First-principles data

formula & system & functional & remark & solution energy (taking up hexagonal La2O3 and giving off monoclinic ZrO2) [eV per La] & change on doping in the vacuum-level step (face near the dopants minus far face) [eV] \\
\hline
m-ZrO2 (001) slab in vacuum (P21/c, 6 cation layers) & p(2×1), clean surfaces, 2 La on Zr sites plus 1 O vacancy per 54 Å², dopants one cation layer below the surface & r2SCAN on r2SCAN+rVV10 geometries & not checked against measurements; includes a lasting rearrangement of the host & -0.204 & -0.51 \\